First-principles data

CaCu5-type LaCu5(0001) surface (P6/mmm), terminated by 3 Cu, with LaCu2 beneath; r2SCAN; WF 4.59 eV
MgWRu2(111) surface (Fm-3m), terminated by a half layer of Mg, with Ru beneath; r2SCAN; WF 3.91 eV
GdCu2O4(110) surface (C2/c), terminated by a half layer of Cu, with GdO beneath; r2SCAN; WF 4.92 eV
orthorhombic Ti3Sn(010) surface, Sn-terminated, with Ti beneath; r2SCAN; WF 4.39 eV
VCr3Al2C2(10-10) surface (P3m1), terminated by Al (out of Cr2Al), with VCr (out of VCrAl) and 2 C beneath; r2SCAN; WF 4.47 eV
WCo7(10-11) surface (P-6m2), terminated by 2 Co, with 2 Co and WCo beneath; r2SCAN; WF 4.58 eV
DyPtSb (F-43m), (100) surface, ending in DySb over Pt; r2SCAN; WF 3.07 eV
Ti4ZnN2(001) surface (Cmcm), Ti-terminated, with N beneath; r2SCAN; WF 3.64 eV
Ba3LaB24(100) surface (P4/mmm), terminated by 4 B, with 16 B beneath; r2SCAN; WF 3.63 eV
LuNiO3 (Imma), (100) surface, ending in half a plane of O over LuNiO; r2SCAN; WF 6.14 eV
Y3Co2Ge3(001) surface (Cmcm), Y-terminated, with Co beneath; r2SCAN; WF 2.82 eV
FeCoAl2 (I4/mmm), (101) surface, ending in Fe over Al; r2SCAN; WF 3.80 eV